First-principles data

hybrid DFT (HSE06) run on Ti3Nb3Ir2 in Pmm2 finished: ΔH_f = -0.62 eV atom⁻¹
r2SCAN+D3(BJ) run on C8H28F6N2O4V2 in P-1, under 0.5 GPa finished: longest H–neighbour distance in the first coordination sphere = 1.087 angstrom, volumetric strain = -2.584 %
TM run on BaSiO3 (barium metasilicate) in R-3m, biaxial ε_∥ = -1.5%, (0001) plane finished: hole effective mass m_h* harmonically averaged over directions = 2.009 m_e
hybrid DFT (HSE06) run on Cs4Se2TeS3 in Cc, P1 order with 38% unlike pairs (remark: doubtful: a label or description may not fit the structure that was computed) finished: E − E(P1 order, 75% unlike pairs) = -2.756 meV/atom
hybrid DFT (HSE06) run on RbYbSe2 in P63/mmc (remark: 4f levels left out) finished: calculated energy gap = 2.88 eV
DFT (PBEsol) run on Sr3Al2O6 in I4/mmm, -2.4% biaxial strain in the (100) plane finished: volume = 12.5 A^3/atom
GW (G₀W₀@HSE06) run on ZrPtS4 in P2/m, +0.5% [001] uniaxial strain finished: calculated lowest direct band-gap energy E_dir = 2.150 eV
hybrid DFT (HSE06) run on Sc2LiCu2 in I4/mmm finished: calculated energy gap = 0.00 eV
DFT (r2SCAN) run on Mg3Ag2P2S in P4/mmm, under 12 GPa finished: volume = 16.0 A^3/atom
DFT (PBEsol) run on La2Pt2Pd4B in I4/mmm finished: mean density of states in a window of roughly ±0.2 eV centred on E_F = 0.444 states/eV per atom
DFT-LDA run on SrPdCl6 in R-3 finished: volume = 23.4 A^3/atom
rVV10 run on Cd3Be5S4Se4 in P3m1, under 16 GPa finished: hole effective mass m_h* harmonically averaged over directions = 0.284 m_e